Simulation summary

compound & symmetry & case & functional & remark & result \\
\hline
VTaP$_2$ & P$\bar{3}$m1 & on the lattice of VWP2 & r2SCAN & without LO-TO splitting & highest Γ-point phonon frequency 447 cm^-1 \\
MgCu$_2$SiS$_2$Se$_2$ & Fmm2 & - & HSE06 & - & volume 20 Å^3/atom \\
MgHg2Zn3S6 & P3m1 & - & PET-MAD-S 1.6 (machine-learned potential) & - & volume 22 Å^3/atom \\
NaScCdF6 & P3 & - & r2SCAN & without LO-TO splitting & highest Γ-point phonon frequency 475 cm^-1 \\
NaTbO$_2$ & I4$_1$/amd & - & HISS & - & magnetization M 1.5 μB per atom \\
AgAl2O3I & Cm & - & SevenNet-0 (machine-learned potential) & doubtful: it relaxed to a cell whose proportions differ from the given one's by over 8% & formation energy per atom -1.9 eV/atom \\
L12 TiCo3 & Pm-3m & +2.4% biaxial strain in the (110) plane, other dimensions held & r2SCAN & doubtful & average nearest-neighbor distance 2.536 Å; shortest bond length from Co to its first coordination sphere 2.536 Å; d$_{max}$ from Co to its first coordination shell 2.597 Å \\
Pb2GeTe2F2 & P-4m2 & on the lattice of Ba2GeTe2F2 & HSE06 & without LO-TO splitting & highest Γ-point phonon frequency 200 cm^-1 \\